hydrogen abstraction from H2O* by acac*, yielding OH* and Hacac*, on Cu(111), Hacac: acetylacetone (enol), acac: acetylacetonate; harmonic transition-state theory on RPBE//rev-vdW-DF2 (remark: a lower minimum lies just before the saddle); log10 of the forward rate constant in site⁻¹ s⁻¹ at 200 °C and unit coverages: 9.9; log10 of the forward rate constant in site⁻¹ s⁻¹ at 300 °C and unit coverages: 10.1; log10 of the forward rate constant in site⁻¹ s⁻¹ at 400 °C and unit coverages: 10.2
AlH3Cl* → AlH2Cl* + H* on Al/Cu-terminated η2-CuAl(001) (axes b < c < a); harmonic transition-state theory on r2SCAN+rVV10//rev-vdW-DF2 (remark: the same calculation in rev-vdW-DF2 missed its lab check on barriers); base-10 logarithm of the forward reaction rate constant in s⁻¹ at 200 °C: 6.4; base-10 logarithm of the forward reaction rate constant in s⁻¹ at 300 °C: 7.6; base-10 logarithm of the forward reaction rate constant in s⁻¹ at 400 °C: 8.3; log10 of the reverse rate coefficient in s⁻¹ per surface site at 300 °C, for unit coverages of the reacting species: 10.0
dissociation of adsorbed AlF2I into AlFI* and F* on Al-terminated NiAl(100); harmonic transition-state theory on optB88-vdW//rev-vdW-DF2 (remark: the same calculation in rev-vdW-DF2 missed its lab check on barriers); base-10 logarithm of the forward reaction rate constant in s⁻¹ at 200 °C: 7.8; base-10 logarithm of the forward reaction rate constant in s⁻¹ at 300 °C: 8.8; base-10 logarithm of the forward reaction rate constant in s⁻¹ at 400 °C: 9.4; log10 of the reverse rate coefficient in s⁻¹ per surface site at 300 °C, for unit coverages of the reacting species: 9.3; log₁₀ of the surface reaction probability per collision from the gas phase at 300 °C: 0.0
the reaction Ir(cyclo[CCH2CH2CHCHCH2CH2CH])(Cp)* → Ir(Cp)* + cyclo[CCH2CH2CHCHCH2CH2CH]* on Ir(211); harmonic transition-state theory on rev-vdW-DF2 (remark: this method missed its lab check on barriers; the barrier may be far too high, as the path may not begin at the reactant's lowest pose); base-10 logarithm of the forward reaction rate constant in s⁻¹ at 200 °C: 4.7; base-10 logarithm of the forward reaction rate constant in s⁻¹ at 300 °C: 6.2; base-10 logarithm of the forward reaction rate constant in s⁻¹ at 400 °C: 7.3; log10 of the reverse rate coefficient in s⁻¹ per surface site at 300 °C, for unit coverages of the reacting species: -1.3